Calculated properties

Sn3ZrS8 (R-3m, rhombohedral), +0.75% biaxial strain in the (0001) plane; DFT-PBEsol; CBM effective mass 0.17 m₀
Ni2CoMo2 (I4mm, tetragonal); DFT-PBEsol (remark: doubtful); c-axis lattice parameter 18.39 Å
B1 lithium chloride, at 6 GPa; GW (G₀W₀@PBE); calculated direct band gap 9.914 eV; vs expt.: LiCl (rock salt, Fm-3m) at ambient pressure: band gap = 9.4 eV (mostly low-temperature values)
B2PN, two-dimensional structure, +1.5% biaxial strain in its plane; DFT-r2SCAN; E(ε) − E(0) 12.76 meV atom⁻¹; avg. in-plane σ_2D (tension > 0) 3.586 N/m